DFT results

With r2SCAN, we obtain for the thallium copper selenide TlCuSe (space group P4/nmm) a ΔHf of -0.30 eV atom⁻¹. Experimentally, it has a formation enthalpy of -81.37 kJ/mol, or -0.2811 eV/atom (298 K, EMF). With anisotropic Eliashberg theory in PBEsol, we obtain for the lithium hydride Li2H (space group R-3m) an anisotropic Eliashberg Tc of 2.2 K. Calculations on tungstenite (WS2) (space group P63/mmc) with r2SCAN+rVV10 yield a ΔHf of -0.92 eV atom⁻¹. Measurements on WS2 (P63/mmc) find a formation enthalpy of -259.41 kJ/mol (298 K). Calculations on CaSbTe2 (space group P4/mmm) with r2SCAN+rVV10 yield a flat-surface solar absorptance of 26 % and a LSPR quality factor −ε′/ε″ (λ = 800 nm) of 7.28. With r2SCAN+rVV10 with independent particles and G0W0's gap, we obtain for CaLa2GeI4 (space group P-3m1) (gap: G0W0, wavelength: 1064, thickness: 500) a high-frequency dielectric constant ε∞ in the independent-particle approximation of 7.91. Calculations on SCl4 (space group P2/c) with r2SCAN+rVV10 yield a ρ of 2.29 g/cm3, an energy relative to competing phases of 32 meV per atom and a cohesive energy of 1.98 eV atom⁻¹. Calculations on Rb3(SeO4)F (space group P-43m) with r2SCAN yield a net magnetic moment μ of 0.00 μB per atom. Calculations on the sodium thallium selenide NaTlSe (space group Pnma) with r2SCAN yield an average volume per atom of 27.3 Å^3/atom.